Calculated properties

crystal; functional; DOS near EF (about ±0.2 eV) [states/eV per atom]; average vF [10⁵ m/s]
yuanjiangite (AuSn); LAK; 0.330; 11.97